DFT results

Q: What does PBEsol+D3 give for the (110) surface of NaBa2O6I (space group Fm-3m) (8.8 Å film)?
A: The ionization potential (IP) is 5.27 eV.

Task: estimate the MS1 result for In on the Si site (site 2 of 4) in Mo3Ti4HfSi8 (space group #25) (1/16 substitution).
Answer: density of states within about 0.4 eV of the Fermi energy 0.536 states/eV per atom

Task: estimate the HSE06 result for K3Cs3H4F2 (space group #5).
Answer: calculated E_gap 4.06 eV

Q: What does PET-OMAD-S (machine-learned potential) give for a (101)-oriented Sc3Y4 surface (space group #139) (film 13.6 angstroms in thickness)?
A: The surface formation energy is 1.04 J/m².

Q: What does HSEsol+SOC give for a (100)-oriented GaInAuCa surface (space group #12) (film 10.4 angstroms in thickness) (remark: doubtful: it includes the strain energy of another functional's geometry)?
A: The surface formation energy is 0.84 J/m².

Task: estimate the HSE06+D3(BJ) result for W3Ta2S5Se5 (space group #8).
Answer: density of states within about 0.4 eV of the Fermi energy 0.144 states/eV per atom

Task: estimate the HSE06 result for a (110)-oriented Ni5V surface (space group #12) (film 9.4 angstroms in thickness).
Answer: density of states within about 0.2 eV of the Fermi energy 0.498 states/eV per atom

Q: What does HSE06 give for a neutral Ga-on-La antisite defect in GaCu2LaGe (space group #107) (25-atom cell, μ_i = μ_i(pure element)) (remark: doubtful: it includes the strain energy of another functional's geometry)?
A: The ΔE_f is 4.10 eV.

Q: What does HSE06 give for a (100)-oriented FeLaBaO4 surface (space group #107) (film 9.4 angstroms in thickness)?
A: The ionization potential (IP) is 3.46 eV.

Task: estimate the HSE06 result for the (010) surface of MgBe2S3 (space group Cc) (5.5 Å film).
Answer: EA 2.61 eV

Q: What does PBEsol give for a (010)-oriented BiAg5Te6 surface (space group #12) (film 6.2 angstroms in thickness)?
A: The density of states within about 0.2 eV of the Fermi energy is 0.754 states/eV per atom.

Task: estimate the MS1 result for Te substituting for P in TaP (space group I41md) (1 in 18) (remark: doubtful: it includes the strain energy of another functional's geometry).
Answer: substitution energy 2.51 eV

Task: estimate the HSE06+D3(BJ) result for a 2D sheet of SnIrS4 (space group #10) (1-layer slab).
Answer: WF 6.83 eV

Task: estimate the OFR2 result for Zn on the Pd site in Ni3PdGeSi3 (space group #146) (1/4 substitution).
Answer: density of states within about 0.4 eV of the Fermi energy 0.424 states/eV per atom

Task: estimate the HSE06 result for a (110) film of AuAg4 (about 9 Å thick ({210} on the underlying cubic axes), with In for the outermost Ag) (remark: doubtful).
Answer: density of states within about 0.2 eV of the Fermi energy 0.366 states/eV per atom

Task: estimate the r²SCAN result for InZnCo2Ir2Hf2 (space group #115) (remark: doubtful: it includes the strain energy of another functional's geometry).
Answer: E_mix (ref. HfIrCoIn and HfIrCoZn, both F-43m) 2.778 meV per atom

Task: estimate the r²SCAN result for vanadium on the Mn site (site 1 of 2) in Mn3CuMgO8 (space group #12) (1/6 substitution).
Answer: largest atomic spin magnetic moment 3.720 μ_B

Task: estimate the r²SCAN result for Ru5Si3 (space group #55).
Answer: a 5.231 angstrom, b 9.783 angstrom and unit-cell parameter c 4.020 angstrom

Task: estimate the HSE06 result for Ce2Si7 (space group #65).
Answer: density of states within about 0.2 eV of the Fermi energy 0.541 states/eV per atom

Task: estimate the BEEF-vdW result for GeSi4C2 (space group #8).
Answer: density of states within about 0.4 eV of the Fermi energy 0.179 states/eV per atom

Q: What does optB88-vdW give for a neutral La vacancy defect (next to 2 Pt, 1 Rh and 3 Te) in PtRhLa4Te2 (space group #10) (32-atom cell, μ_i = μ_i(pure element)) (remark: doubtful: it includes the strain energy of another functional's geometry)?
A: The ΔE_f is 3.45 eV.

Task: estimate the rVV10 result for Ge substituting for C in CuC2N3 (space group Cmcm) (1 in 12).
Answer: calculated energy gap between occupied and unoccupied states 0.324 eV

Q: What does HISS give for the (11-20) surface of NaO (space group P63/mmc) (5.5 Å film)?
A: The calculated E_gap is 3.68 eV.

Q: What does BLYP give for a neutral Cu-on-Hf antisite defect (8-fold site) in Cu3Hf5 (space group #123) (32-atom supercell)?
A: The density of states within about 0.4 eV of the Fermi energy is 0.737 states/eV per atom.

Q: What does HSE06 give for a (110)-oriented film of Ni2PtCo2 (thickness ≈ 7 Å, indices referred to the ordered cell, Al substituted for the outermost Pt) (remark: doubtful: the cells may be in different spin or electronic states, so their differences needn't come from the stated change)?
A: The net spin moment is 1.16 μB/atom.

Task: estimate the PBEsol result for Au on the Co site (site 1 of 2) in Zn6Co6Mg (space group #12) (1/12 substitution).
Answer: substitution energy -0.12 eV

Task: estimate the PBEsol result for a neutral Hf vacancy defect (site 2 of 4) in NbHf4C2N3 (space group #8) (30-atom cell, μ_i = μ_i(pure element)).
Answer: ΔE_f 4.27 eV

Task: estimate the r²SCAN+rVV10 result for a neutral Na vacancy (site 1 of 2) in Na2MnSnSe4 (space group P-4) (32-atom cell).
Answer: total spin moment m_s of the cell 1 μ_B and largest atomic spin magnetic moment 4.443 μ_B

Task: estimate the mBEEF result for a neutral Al vacancy defect in NbAlSrO5 (space group #15) (32-atom cell, μ_i = μ_i(pure element)) (remark: doubtful: it includes the strain energy of another functional's geometry).
Answer: ΔE_f 12.06 eV

Q: What does r²SCAN give for a neutral Cu-on-Al antisite in La2Cu3Al (space group P63/mmc) (36-atom cell)?
A: The mean outward displacement of first-shell atoms from the defect site is -0.024 angstrom and the largest atomic shift in the host crystal is 0.040 angstrom.

Q: What does PBEsol+SOC give for a (001)-oriented film of TaMgGe (thickness ≈ 14 Å, indices referred to the ordered cell, In substituted for the outermost Mg)?
A: The WF is 4.56 eV.

Task: estimate the r²SCAN result for a (100)-oriented CaRb2Cl2I2 surface (space group #139) (film 13.3 angstroms in thickness).
Answer: surface formation energy 0.21 J/m²